Calculated properties

disodium sulfate-V, 300 K by DFT (r2SCAN) => lattice thermal conductivity along the a axis within a single 100 nm grain 1.6 W/(m K), intragrain lattice thermal conductivity along b for a grain size of 100 nm 1.8 W/(m K), c-axis lattice thermal conductivity of a single 100 nm grain 2.3 W/(m K)
SrCaZnP2 in Cmc21 by HSE06 + spin-orbit coupling => intrinsic S at 900 K 19 μV/K
monoclinic ZnZrNb2O8 in P2, vacant O site, crystallographic site 2e, x/a = 0.28, y/b = 0.8, z/c = 0.81 by r²SCAN with HSE06 band edges (remark: further charges may be stable) => emission FWHM at room temperature for hole capture in charge state 0 0.71 eV
monoclinic Ba2LaNbO6 in C2/m, W incorporated on the Nb sublattice, in the growth environment that most promotes this defect by r²SCAN with HSE06 band edges (remark: further charges may be stable) => energy of defect formation with the Fermi level at the gap centre -1.11 eV
triclinic C18H10F8 in P-1 by r²SCAN+rVV10 shifted to the HSE06 gap => Abbe number (ν_d) 2.8
Cs2HgBe2I6 in P-1 by r²SCAN+rVV10 => electric field gradient V_zz at Hg -6.84 ×10²¹ V/m², EFG asymmetry parameter η at the Hg site 0.57
FePd14Pt in Amm2 by DFT (r2SCAN) => electric field gradient V_zz at Pt 2.96 ×10²¹ V/m², EFG asymmetry parameter η at the Pt site 0.20
orthorhombic hafnium diphosphide (HfP2) in Pnma by r²SCAN + spin-orbit coupling (remark: The undoped crystal's own electrons and holes change the coefficient by 10 μV/K or more up to 10²¹ per cm³ at 300 K, up to 10²¹ at 600 K and up to 10²¹ at 900 K, and the second set's often at heavier doping and lower temperature too. Those values, of which some even have their sign reversed, hang on the overlap, and on giving electrons and holes the same relaxation time. r2SCAN can close a real gap. HSE06 gives these bands no gap) => intrinsic thermopower at room temperature with a scattering rate proportional to the density of states 14 μV/K, intrinsic thermopower at 600 K with a scattering rate proportional to the density of states 13 μV/K
monoclinic Sr4Au5Ge2 in P2/m by DFT (r2SCAN) => EFG asymmetry parameter η at the Ge site 0.20
orthorhombic Pb15TiO17 in Pmm2, neutral vacant Ti site, in the titanium-rich limit by r²SCAN+rVV10 (remark: ends as Pb on Ti's site, 3.9 Å from a vacancy of Pb) => defect formation energy 11.73 eV
tetragonal NbMnAu2 in P4/mmm by DFT (r2SCAN) => electric field gradient V_zz at Au -9.05 ×10²¹ V/m², EFG asymmetry parameter η at the Au site 0.00, size of the Au NMR quadrupolar coupling C_Q 120 MHz, frequency of the uppermost Au NQR line 59.9 MHz
Ca2CoIr2 in Immm by r²SCAN + spin-orbit coupling => MCA constant 2.28 MJ/m³, magnetocrystalline anisotropy energy 1.4 meV per magnetic atom
NiIr3 in Pmmm by DFT (r2SCAN) => site-averaged Ni spin moment (incl. induced contributions) 0.63 μB
amorphous Al0.8B0.2O1.5 deposited on AlGaAs2 by DFT (r2SCAN) (remark: a learned potential made the glass; this method failed its lab check) => density of the dielectric 2.588 g/cm³, high-frequency dielectric constant of the insulator 2.469
tetragonal Zr3GeO8 in I-42m by DFT (r2SCAN) => polaronic hole mass 6.3 m₀
Bi2Se3 on GaS by HSE06 with a spin-orbit shift => computed E_g(GaS) 3.297 eV, computed E_g(Bi2Se3) 0.792 eV